| Formula | Symmetry | Functional | Result |
|---|---|---|---|
| CuY$_8$Se$_4$S$_3$ | R$\bar{3}$m | r2SCAN | mean Y Bader volume 15.9 Å³; mean Cu Bader volume 29.9 Å³; mean Se Bader volume 31.5 Å³; mean S Bader volume 27.7 Å³ |
| (C$_6$H$_8$N$_4$)I$_2$ | C2/m | r2SCAN+rVV10 | mean C Bader volume 10.0 Å³; mean H Bader volume 4.2 Å³; mean N Bader volume 12.4 Å³; mean I Bader volume 52.1 Å³ |
| BiFeB$_2$O$_6$ | R$\bar{3}$ | r2SCAN+U | mean Bi Bader volume 17.2 Å³; mean Fe Bader volume 7.6 Å³; mean B Bader volume 1.6 Å³; mean O Bader volume 13.4 Å³ |
| Zn$_2$RhSr | Cmcm | r2SCAN | mean Sr Bader volume 20.4 Å³; mean Rh Bader volume 24.1 Å³; mean Zn Bader volume 20.1 Å³ |
| Au$_2$Cu$_4$Pt | I4/mmm | r2SCAN | mean Pt Bader volume 17.6 Å³; mean Cu Bader volume 12.3 Å³; mean Au Bader volume 19.7 Å³ |
| Al$_6$Hf$_2$Sc | P6/mmm | r2SCAN | mean Sc Bader volume 11.9 Å³; mean Hf Bader volume 16.7 Å³; mean Al Bader volume 18.9 Å³ |
| Sn$_2$TlRbBr$_6$ | C2/c | r2SCAN+rVV10 | mean Rb Bader volume 29.1 Å³; mean Tl Bader volume 33.1 Å³; mean Sn Bader volume 27.6 Å³; mean Br Bader volume 39.1 Å³ |
| Y$_4$CSe$_3$ | I4/mmm | r2SCAN | mean Y Bader volume 15.7 Å³; mean C Bader volume 24.4 Å³; mean Se Bader volume 30.7 Å³ |
| La$_6$Ge$_2$SbSe$_3$ | C2/m | r2SCAN+rVV10 | mean La Bader volume 23.9 Å³; mean Ge Bader volume 37.0 Å³; mean Sb Bader volume 41.5 Å³; mean Se Bader volume 35.1 Å³ |
| BaIn7Sn5 | Imm2 | r2SCAN | mean Ba Bader volume 30.9 Å³; mean In Bader volume 28.3 Å³; mean Sn Bader volume 30.3 Å³ |
| MnPt2Cu6 | C2/m | r2SCAN | mean Mn Bader volume 10.1 Å³; mean Pt Bader volume 18.1 Å³; mean Cu Bader volume 11.3 Å³ |
| Ag$_3$SrBa$_2$O$_6$ | P4/mmm | r2SCAN | mean Ag Bader volume 19.8 Å³; mean Ba Bader volume 25.4 Å³; mean Sr Bader volume 15.6 Å³; mean O Bader volume 13.5 Å³ |
| Na$_2$CsTeCl | Cmcm | r2SCAN+rVV10 | mean Cs Bader volume 40.2 Å³; mean Na Bader volume 10.7 Å³; mean Te Bader volume 67.9 Å³; mean Cl Bader volume 37.8 Å³ |
| BiPtCa | Pnma | r2SCAN | mean Ca Bader volume 14.2 Å³; mean Pt Bader volume 29.7 Å³; mean Bi Bader volume 28.0 Å³ |
| Au$_4$ZrSc$_3$ | R$\bar{3}$m | r2SCAN | mean Sc Bader volume 11.0 Å³; mean Zr Bader volume 14.7 Å³; mean Au Bader volume 27.2 Å³ |
| Au$_2$RhY | I$\bar{4}$m2 | r2SCAN | mean Y Bader volume 13.2 Å³; mean Rh Bader volume 18.8 Å³; mean Au Bader volume 20.7 Å³ |
| Ni$_2$Zr$_3$Si$_3$ | Cmcm | r2SCAN | mean Zr Bader volume 14.5 Å³; mean Ni Bader volume 14.2 Å³; mean Si Bader volume 17.5 Å³ |
| AsSF | P21/m | r2SCAN+rVV10 | mean As Bader volume 17.8 Å³; mean S Bader volume 28.8 Å³; mean F Bader volume 15.2 Å³ |
| LaY5In3 | P63/mcm | r2SCAN | mean La Bader volume 28.5 Å³; mean Y Bader volume 20.5 Å³; mean In Bader volume 43.4 Å³ |
| Y2ZnAl | Fm-3m | r2SCAN | mean Y Bader volume 17.7 Å³; mean Zn Bader volume 25.8 Å³; mean Al Bader volume 31.4 Å³ |
| Hf10NbAlSb4 | I422 | r2SCAN | mean Hf Bader volume 17.9 Å³; mean Nb Bader volume 23.8 Å³; mean Al Bader volume 20.2 Å³; mean Sb Bader volume 29.4 Å³ |
| CuSbOTe | Pbcm | r2SCAN | mean Cu Bader volume 14.5 Å³; mean Sb Bader volume 20.5 Å³; mean O Bader volume 13.7 Å³; mean Te Bader volume 31.1 Å³ |
| Ir$_5$W$_4$Ta | P4/mmm | r2SCAN | mean Ta Bader volume 12.8 Å³; mean W Bader volume 13.1 Å³; mean Ir Bader volume 17.1 Å³ |
| La2Ru12Si7 | P-6 | r2SCAN | mean La Bader volume 19.3 Å³; mean Ru Bader volume 16.8 Å³; mean Si Bader volume 11.2 Å³ |
| PuLaLi$_2$Se$_4$ | P2/m | r2SCAN+rVV10 | mean Li Bader volume 4.2 Å³; mean La Bader volume 21.4 Å³; mean Pu Bader volume 21.4 Å³; mean Se Bader volume 36.8 Å³ |
| ZnBa$_2$TeO$_6$ | R$\bar{3}$m | r2SCAN | mean Ba Bader volume 22.5 Å³; mean Zn Bader volume 8.7 Å³; mean Te Bader volume 8.2 Å³; mean O Bader volume 13.2 Å³ |
| Rb4RuH6 | R-3c | r2SCAN | mean Rb Bader volume 30.7 Å³; mean Ru Bader volume 18.5 Å³; mean H Bader volume 12.4 Å³ |
| SnFeSbO$_6$ | P4$_2$nm | r2SCAN+U | mean Fe Bader volume 7.6 Å³; mean Sn Bader volume 9.8 Å³; mean Sb Bader volume 8.9 Å³; mean O Bader volume 12.7 Å³ |
| SnHg$_2$S$_2$Br$_2$ | P2$_1$/c | r2SCAN+rVV10 | mean Hg Bader volume 24.6 Å³; mean Sn Bader volume 24.0 Å³; mean S Bader volume 25.7 Å³; mean Br Bader volume 35.1 Å³ |
| Co$_2$Sr$_2$O$_5$ | Cm | r2SCAN+U | mean Sr Bader volume 17.0 Å³; mean Co Bader volume 9.3 Å³; mean O Bader volume 14.4 Å³ |
| ZrTl$_2$RbI$_8$ | P$\bar{1}$ | r2SCAN+rVV10 | mean Rb Bader volume 32.1 Å³; mean Tl Bader volume 31.3 Å³; mean Zr Bader volume 14.2 Å³; mean I Bader volume 46.3 Å³ |
| ScZnRbF$_6$ | Imma | r2SCAN | mean Rb Bader volume 30.3 Å³; mean Zn Bader volume 8.4 Å³; mean Sc Bader volume 8.1 Å³; mean F Bader volume 16.0 Å³ |